compound  space group  theory  remark  result  lab value
F6GdK3  P21/c  PBE+D3  -  highest phonon at Γ with LO-TO splitting 446 cm⁻¹  -
orthorhombic Sb2Se3  Pnma  DFT-PBE  -  highest phonon at Γ with LO-TO splitting 221 cm⁻¹  -
O4VY  I41/amd  r2SCAN+rVV10  -  highest phonon at Γ with LO-TO splitting 974 cm⁻¹  -
zinc-blende BP  F-43m  PBE0  -  highest phonon at Γ with LO-TO splitting 851 cm⁻¹; LO phonon at Γ 851 cm⁻¹  zone-centre LO phonon = 103.4 meV (zincblende, 300 K, Raman)
orthorhombic Bi2Nb2O9Sr  -  r2SCAN, harmonic  -  highest phonon at Γ with LO-TO splitting 885 cm⁻¹  -
hcp Zn  -  DFT-PBE  the same as without the splitting, since it has no polar mode  highest phonon at Γ with LO-TO splitting 132 cm⁻¹  -
cubic Cl2Sr  -  r2SCAN+D3  -  highest phonon at Γ with LO-TO splitting 232 cm⁻¹; LO phonon at Γ 232 cm⁻¹  zone-centre LO phonon = 228 cm⁻¹ (fluorite, F1u mode, infrared)
monoclinic KLuO8W2  -  B3LYP  -  highest phonon at Γ with LO-TO splitting 945 cm⁻¹  -
zircon-type O4PTm  -  DFT-HSE06  -  highest phonon at Γ with LO-TO splitting 1211 cm⁻¹  -
HLi  Fm-3m  HSEsol  -  highest phonon at Γ with LO-TO splitting 1130 cm⁻¹; LO phonon at Γ 1130 cm⁻¹  zone-centre LO phonon = 140 meV, or 1130 cm⁻¹
CrBr3  R-3  BLYP  it relaxed far from the starting structure  highest phonon at Γ with LO-TO splitting 278 cm⁻¹  -
BiCu3S3  P212121  BLYP  -  highest phonon at Γ with LO-TO splitting 304 cm⁻¹  -
tetragonal MoO4Sr  -  DFT-r2SCAN  -  highest phonon at Γ with LO-TO splitting 917 cm⁻¹  -
Na2Ti3O7  P21/m  BLYP  -  highest phonon at Γ with LO-TO splitting 894 cm⁻¹  -
hcp Mg  -  revPBE+D3  the same as without the splitting, since it has no polar mode  highest phonon at Γ with LO-TO splitting 290 cm⁻¹  -
perovskite F3KMg  -  revPBE  -  highest phonon at Γ with LO-TO splitting 488 cm⁻¹  -
V2AlC MAX phase  P63/mmc  r2SCAN+D3  the same as without the splitting, since it is a metal in r²SCAN+D3  highest phonon at Γ with LO-TO splitting 711 cm⁻¹  -
xenotime O4PY  I41/amd  r2SCANh  -  highest phonon at Γ with LO-TO splitting 1202 cm⁻¹  -
zircon-type O4PSc  -  HSEsol  -  highest phonon at Γ with LO-TO splitting 1240 cm⁻¹  -
rock-salt CNb  -  r2SCAN+D4  the same as without the splitting, since it is a metal in r²SCAN+D4  highest phonon at Γ with LO-TO splitting 516 cm⁻¹  -
spinel ZnGa2O4  Fd-3m  revPBE+D3  -  highest phonon at Γ with LO-TO splitting 681 cm⁻¹  -
Cl4OW  I4  DFT-PBE  -  highest phonon at Γ with LO-TO splitting 890 cm⁻¹  -
γ-BrCu  -  DFT-PBEsol  -  highest phonon at Γ with LO-TO splitting 165 cm⁻¹; LO phonon at Γ 165 cm⁻¹  zone-centre LO phonon = 20.7 meV (zincblende, 4 K)
calomel (ClHg)  -  DFT (LDA)  -  highest phonon at Γ with LO-TO splitting 277 cm⁻¹  -
diamond (C)  -  revTPSS  the same as without the splitting, since it has no polar mode  highest phonon at Γ with LO-TO splitting 1301 cm⁻¹  zone-centre LO phonon = 39.9 THz (diamond, degenerate LO-TO mode)
1T-VSe2  P-3m1  optB86b-vdW  the same as without the splitting, since it is a metal in optB86b-vdW  highest phonon at Γ with LO-TO splitting 338 cm⁻¹  -
Bi2MnTe4  R-3m  PBE+D3  D3 may have made this false  highest phonon at Γ with LO-TO splitting 152 cm⁻¹  -
CaWO4  I41/a  HSE06+D3  -  highest phonon at Γ with LO-TO splitting 957 cm⁻¹  -
tetragonal Na3S4Sb  -  r2SCAN+rVV10  -  highest phonon at Γ with LO-TO splitting 404 cm⁻¹  -
BiTeI  P3m1  r2SCAN0  -  highest phonon at Γ with LO-TO splitting 159 cm⁻¹  -
Ba2CuO6Te  C2/m  r2SCAN+rVV10  with HSE06's ε∞  highest phonon at Γ with LO-TO splitting 733 cm⁻¹  -
AlN3Ti4 MAX phase  -  revPBE  the same as without the splitting, since it is a metal in revPBE  highest phonon at Γ with LO-TO splitting 584 cm⁻¹  -